Compound, Case, Method, Remark, Result
a Ga vacancy near the interface of amorphous Al2O3 on amorphous InGaZnO4, 0.4 Å into the amorphous InGaZnO4 from interface 1, HSE06, one site in one model; a metastable level; the glass itself may hold the carrier; includes a wider rearrangement of the stack; this method missed its lab check, (+2/+1) charge transition level above the VBM of amorphous InGaZnO4 0.55 eV; (+1/0) charge transition level above the VBM of amorphous InGaZnO4 2.38 eV
an O vacancy near the interface of amorphous SiO2 on amorphous InGaZnO4 (model 2), "3.2 Å into the amorphous InGaZnO4 from interface 1, at a site bonded to 2 Ga + 1 Zn", r2SCAN, one site in one model; one charge is only metastable; the glass itself may hold the carrier; a nearby site is lower; a lower state of another sort isn't counted; not converged with the cell's size; a lower structure may be missing; the same calculation in HSE06 missed its lab check, (+2/+1) charge transition level above the VBM of amorphous InGaZnO4 1.61 eV